DFT results

Rh(acac)(CO)2* → Rh(acac)(CO)* + CO* on Rh(111) (Al precoverage 11.4 nm⁻²) (1.57 nm² cell, acac: acetylacetonate) was studied in r2SCAN+rVV10//rev-vdW-DF2 (remark: the same calculation in rev-vdW-DF2 missed its lab check on clean surfaces' barriers; the surface itself rearranges; a bond is so stretched that an adsorbate may be little more than its pieces; it may split as it lands; the layer has a lower arrangement that the search missed; the search may have missed a lower arrangement of the layer; the slab's lower magnetic state isn't used), where its E_TS − E_IS, with the adsorbed reactant as initial state equals 0.62 eV.

Within RPBE//rev-vdW-DF2, the reaction Ru(chd)(CO)3* → Ru(CO)3* + chd* on Al/Ru-terminated RuAl(110) (chd: 1,3-cyclohexadiene) (remark: a lower path, on which other bonds change too, may exist; the barrier may be far too high, as the path may not begin at the reactant's lowest pose; DFT didn't follow the whole path) is found to have an E_TS − E_IS, with the adsorbed reactant as initial state of 1.79 eV and a transition-state energy referenced to the vapor-phase reactant of 0.45 eV.

Within r2SCAN+rVV10//rev-vdW-DF2, the decomposition of surface-bound RuOF4 to surface-bound RuF4 and O on Ru(0001) with 7.9 coadsorbed CO per nm² (in-plane cell area 1.02 nm²) (remark: the same calculation in rev-vdW-DF2 missed its lab check on clean surfaces' barriers) is found to have an E_TS − E_IS, with the adsorbed reactant as initial state of 0.17 eV, a transition-state energy referenced to the vapor-phase reactant of -4.51 eV and a TS energy shift, covered minus clean surface, gas-referenced of 0.87 eV.

Within r2SCAN+rVV10//rev-vdW-DF2, AlH3I* dissociating to AlH3* + I* on Al/Cu-terminated θ-CuAl2(101) (remark: the same calculation in rev-vdW-DF2 missed its lab check) is found to have an E_TS − E_IS, with the adsorbed reactant as initial state of 0.20 eV.

Within r2SCAN+rVV10//rev-vdW-DF2, the reaction Mo((CH3)3CN)2(N(CH3)2)2* → Mo((CH3)3CN)2(CH3NCH2)(N(CH3)2)* + H* on Mo(110) precovered with 2.3 (CH3)3CN per nm² (in-plane cell area 1.75 nm²) (remark: the same calculation in rev-vdW-DF2 missed its lab check on clean surfaces' barriers) is found to have an E_TS − E_IS, with the adsorbed reactant as initial state of 0.54 eV.

Within optB88-vdW//rev-vdW-DF2, the reaction Ir(CO)3* → Ir(CO)2* + CO* on Ir(100) (remark: the same calculation in rev-vdW-DF2 missed its lab check) is found to have an E_TS − E_IS, with the adsorbed reactant as initial state of 0.10 eV.

Within r2SCAN+rVV10//rev-vdW-DF2, the reaction Ni(dmap)2* → Ni(CH3N(CH3)CH2C(CH3)O)(dmap)* + H* on Al/Ni-terminated NiAl(110) precovered with 1.8 CH3CH(CH2)CH3 per nm² (1.64 nm² cell, dmap: 1-dimethylamino-2-propoxide) (remark: the same calculation in rev-vdW-DF2 missed its lab check on clean surfaces' barriers; the barrier may be far too high, as the path may not begin at the reactant's lowest pose) is found to have an E_TS − E_IS, with the adsorbed reactant as initial state of 1.46 eV and a TS energy shift, covered minus clean surface, gas-referenced of 0.26 eV.